DFT results

According to r2SCAN meta-GGA, cubic CTc3U (space group Pm-3m) has a density of 12.63 g/cm³, an energy above competing phases of -49 meV/atom, a cohesive energy of 6.59 eV/atom and a states at Fermi level of 0.51 per eV per atom.

According to r2SCAN+rVV10, monoclinic RbN3 (rubidium azide) (space group C2/m) has a static permittivity of 5.4.